Calculated properties

1. CdPb₅Se₆ (C2/m, No. 12): SOGGA11-X calculated band gap 2.67 eV
2. MgCdInBi (Pmmm, No. 47): HSE06 formation energy from the elements -0.05 eV per atom
3. Mg₄CuSi (I422, No. 97): PET-OMat-S (machine-learned potential) G_H 19.93 GPa, polycrystalline Young's modulus (Hill) 53.07 GPa, single-crystal elastic constant C11 79.98 GPa, single-crystal elastic constant C12 49.89 GPa, single-crystal elastic constant C13 39.73 GPa, single-crystal elastic constant C33 62.35 GPa
4. ScRh₂Ge₂ (I4/mmm, No. 139): r²SCAN electronic DOS in a window of about ±0.4 eV centered on the Fermi energy 0.463 states/eV per atom
5. Na2SnH6 (Fm-3m): r2SCAN+SOC direction-averaged hole mass m_h (harmonic mean) 0.678 m₀
6. ZrZnIn₂ (P4/mmm, No. 123), under 1.5 GPa pressure: MS-PBEl calculated band gap 0.00 eV
7. LuCuNO (P4/mmm, No. 123): PBEsol+DMFT largest local d moment surviving at long times in the paramagnet 0.017 Bohr magnetons, highest instantaneous on-site magnetic moment of the d electrons 0.402 Bohr magnetons, quasiparticle mass renormalisation 1.004
8. NaAgF₆ (R3̄, No. 148), ε = +2% along [11̄00], all other strain components zero: r²SCAN average nearest-neighbor distance 1.943 Å, distance from fluorine to the closest atom in its first coordination shell 1.891 Å, distance from fluorine to the furthest atom in its first coordination sphere 1.891 Å
9. BaAgO₂ (P4/mmm, No. 123): PBEsol electronic DOS in a window of about ±0.2 eV centered on the Fermi energy 0.170 states/eV per atom, average Fermi velocity 7.742 10⁵ m/s, Drude ħω_p (rms average over x, y and z) 4.276 eV, Drude ħω_p (ab-plane component) 5.227 eV, c-axis Drude plasma frequency 0.447 eV, directionally averaged resistivity–mean free path product 23.48 10⁻¹⁶ Ω m²
10. CaBi₂HfO₆ (R3, No. 146), -3.6% (0001) biaxial strain: HSE06 perpendicular strain ε_⊥ along the (0001) normal 2.129 %
11. VPd (P2/m, No. 10): r²SCAN formation energy from the elements -0.19 eV per atom
12. CsKCd₂OSe₂ (Cm, No. 8): PBEsol longitudinal sound speed in the polycrystalline material 2.819 km/s, transverse sound velocity v_t of the polycrystalline aggregate 1.584 km/s, Debye characteristic temperature from elastic data 175.0 K